{"compound": "gaseous CHF3", "method": "PBE0-D3(BJ)", "R(C-F) [Å]": 1.33, "R(C-H) [Å]": 1.09}
{"compound": "gaseous CFBrI2", "system": "name: bromofluorodiiodomethane", "method": "ωB97X-D3(BJ)", "R_C–F [Å]": 1.349, "R_C–Br [Å]": 1.922, "C–I distance (center to ligand) [Å]": 2.124, "bromine–carbon–fluorine angle [deg]": 108, "bromine–carbon–iodine angle [deg]": 110, "fluorine–carbon–iodine angle [deg]": 109}
{"compound": "gaseous CFClBr⁻", "system": "singlet, anion of: bromochlorofluoromethyl radical", "method": "ωB97X-D3(BJ)", "R_C–F [Å]": 1.368, "R_C–Cl [Å]": 1.906, "R_C–Br [Å]": 2.161, "bromine–carbon–chlorine angle [deg]": 101, "bromine–carbon–fluorine angle [deg]": 101, "chlorine–carbon–fluorine angle [deg]": 102}
{"compound": "gaseous CF2ClI", "system": "name: chlorodifluoroiodomethane", "method": "ωB97X-D3(BJ)", "C–F distance (center to ligand) [Å]": 1.337, "R_C–Cl [Å]": 1.756, "R_C–I [Å]": 2.132, "chlorine–carbon–fluorine angle [deg]": 109, "chlorine–carbon–iodine angle [deg]": 112, "F–C–F interatomic angle [deg]": 108}
{"compound": "gaseous CFI2", "system": "name: fluorodiiodomethyl radical", "method": "ωB97X-D3(BJ)", "R_C–F [Å]": 1.330, "C–I distance (center to ligand) [Å]": 2.066, "fluorine–carbon–iodine angle [deg]": 114, "I–C–I interatomic angle [deg]": 119}
{"compound": "gaseous CF2ClBr⁻", "system": "doublet, anion of: bromochlorodifluoromethane", "method": "ωB97X-D3(BJ)", "C–F distance (center to ligand) [Å]": 1.345, "R_C–Cl [Å]": 1.808, "R_C–Br [Å]": 2.644, "bromine–carbon–chlorine angle [deg]": 120, "smallest bromine–carbon–fluorine angle [deg]": 106, "∠(Br–C–F)_max [deg]": 107}
{"compound": "gaseous CF3⁺", "system": "singlet, cation of: trifluoromethyl radical", "method": "ωB97X-D3(BJ)", "C–F distance (center to ligand) [Å]": 1.235, "F–C–F interatomic angle [deg]": 120}
{"compound": "gaseous CF3Cl", "method": "PBE0-D3(BJ)", "R(C-F), central atom-ligand [Å]": 1.322, "R(C-Cl), central atom-ligand [Å]": 1.755, "intrinsic atomic orbital (IAO) charge of the central C atom [e]": 0.87, "Bader partial charge on the C centre [e]": 2.08}
{"compound": "gaseous CF3I", "method": "PBE0-D3(BJ)", "R(C-F), central atom-ligand [Å]": 1.324, "R(C-I), central atom-ligand [Å]": 2.147, "intrinsic atomic orbital (IAO) charge of the central C atom [e]": 0.75, "Bader partial charge on the C centre [e]": 1.81}
{"compound": "gaseous CF2", "method": "PBE0-D3(BJ)", "R(C-F), central atom-ligand [Å]": 1.296, "intrinsic atomic orbital (IAO) charge of the central C atom [e]": 0.42, "Bader partial charge on the C centre [e]": 1.36}